Computed values

Calculations on a nanosheet of gallium selenide (GaSe) with PBE yield an average nearest-neighbour interatomic distance of 2.489 angstrom, a thickness excluding van der Waals radii of 4.836 angstrom, a length of lattice vector a of 3.820 angstrom and a mean Se-site bond distance (CN = 3) of 2.501 angstrom.
Calculations on triclinic Be4I5Br3 in P1 (at 0.5 GPa) with r2SCAN+D3(BJ) yield a length of lattice vector a of 6.805 angstrom, a length of lattice vector b of 6.822 angstrom, a c-axis length of 8.208 angstrom, a mass density of 4.128 g cm⁻³, an average nearest-neighbour interatomic distance of 2.282 angstrom and a minimum distance from Be to its nearest neighbors of 2.189 angstrom.